First-principles data

wurtzite ZnO [P63mc], Cu on Zn's site next to a vacancy of Zn, net spin 3 μB at charge 0 and 2 μB at charge -1 / r2SCAN (remark: such barriers missed their lab check, and real ones can be far lower) / classical electron-capture energy barrier from the crossing of the configuration-coordinate curves, initial charge 0: 0.54 eV / Marcus electron-capture barrier, q = 0: 0.61 eV / classical thermal barrier for hole capture from the 1D configuration-coordinate model, starting charge state -1: 0.00 eV / Marcus barrier for valence-band hole capture by the -1 charge state: 0.00 eV
RuTi [Pm-3m], Sc on Ru's site, rich limits set by the pure elements or spontaneous vacancies, ignoring other compounds / r2SCAN (remark: not checked against measurements; may not be converged with the cell's size) / defect formation energy of dissolved Sc, Ru-rich chemical potentials, bulk Sc reference: 2.88 eV / defect formation energy of dissolved Sc, Ti-rich chemical potentials, bulk Sc reference: 1.18 eV
a-In-Ga-O (cation ratio In:Ga = 3:1), O atom (bonded to 3 In; 2.62 Å from the defect) at interstitial H (charge -1; as H on metal; nearest metals In at 1.7 Å, In at 2.0 Å, In at 3.0 Å, In at 3.3 Å and In at 3.4 Å) / LAK on r²SCAN geometries (remark: such values missed their lab check; a learned potential made the glass; usually not the lowest form at this charge) / ¹⁷O quadrupole coupling C_Q (eQV_zz/h): 4.61 MHz
HfSiO4 [I41/amd], Pt on Hf's site, in the growth that favours it most, with chemical potentials relative to the elements of 0 eV for Pt and -9.45 eV for Hf / r²SCAN with HSE06 band edges (remark: not checked against measurements) / defect formation energy at the valence band maximum (q = +2): 3.21 eV / defect formation energy at the valence band maximum (q = 0): 3.72 eV / defect formation energy at the valence band maximum (q = -1): 6.61 eV / defect formation energy at the valence band maximum (q = -2): 10.63 eV / defect formation energy at the valence band maximum (q = -3): 16.23 eV / energy of defect formation with the Fermi level at the gap centre: 2.99 eV
calcium and niobium co-doped ZrO2, monoclinic P21/c polymorph, 6.25% and 12.5% of cation sites respectively, σ = 0, single SQS configuration, Zr26Nb4Ca2O64 / r²SCAN+rVV10 / Born effective charge Z* of Nb (average): 6.16 e / Born effective charge Z* of Zr (average): 5.35 e / Born effective charge Z* of Ca (average): 2.57 e / Born effective charge Z* of O (average): -2.64 e
amorphous phase of GeSe2, one Ne atom, at one cell's bottleneck, in a ring of 10 Ge and 10 Se atoms, centred 2.53 Å from the nearest atom of the undisturbed glass, closest contact Ne to Se 2.77 Å / r²SCAN+rVV10 (remark: a learned potential made the glass; the top is approximate, as no saddle converged) / hop distance over the barrier: 5.1 Å / largest net host-atom displacement for the hop across the barrier: 0.4 Å / diffusion barrier of that individual hop from its less stable site, with coarser settings: 0.21 eV / energy barrier for that single jump from its lower-energy side at coarser settings: 0.49 eV
AlTiN2 [I4_1/amd], one B atom captured by the Ti monovacancy, CN = 3 (N) around B, one Al moved to an Ti site, incl. vacancy formation, B ref. α-rhombohedral B, removed Ti ref. pure element / PBEsol on rescaled r²SCAN geometries (remark: not checked against measurements) / solution energy without ZPE correction: 4.02 eV
a-Ga-Zn-O (cation ratio Ga:Zn = 2:1), O atom (neighbours Ga at 1.84 Å (which has 5 O), Ga at 1.86 Å (4 O), Ga at 1.96 Å (3 O); 2.85 Å from the defect) at an O vacancy (charge 0; the missing O was bonded to 3 Ga; nearest metals Ga at 1.5 Å, Ga at 1.9 Å, Ga at 2.2 Å, Ga at 3.1 Å and Zn at 3.4 Å) / HSE06 on r²SCAN geometries (remark: such values missed their lab check; a learned potential made the glass; includes a lasting rearrangement of the glass) / ¹⁷O quadrupole coupling C_Q (eQV_zz/h): 6.28 MHz / electric-field-gradient (EFG) asymmetry η: 0.16